formula & space group & case & functional & remark & surface energy [J/m2] \\
\hline
La4YTe7 & C2/m & (101) surface & r2SCAN+rVV10 & - & 0.6 \\
Mg$_3$Al$_4$Ir(HPO$_4$)$_4$(PO$_4$)$_4$·8H$_2$O(1 0 0) slab & No. 1 & - & DFT-r2SCAN & - & 0.6 \\
ordered W$_{0.875}$Mo$_{0.125}$(01$\bar{1}$5) slab & No. 166 & - & DFT-r2SCAN & - & 3.8 \\
Sr$_2$F$_5$(10$\bar{1}$1) slab & No. 166 & - & r2SCAN+rVV10 & may be polar & 0.6 \\
Li$_5$MgPb$_3$(01$\bar{1}$2) slab & No. 156 & - & DFT-r2SCAN & - & 0.5 \\
Cu$_4$ZrTe$_4$(0 0 1) slab & No. 121 & - & DFT-r2SCAN & - & 0.5 \\
Sr$_2$ScSbO$_6$(0 0 1) slab & No. 14 & - & DFT-r2SCAN & - & 1.3 \\
Y$_2$InGe$_2$(1 5 1) slab & No. 65 & - & DFT-r2SCAN & - & 0.8 \\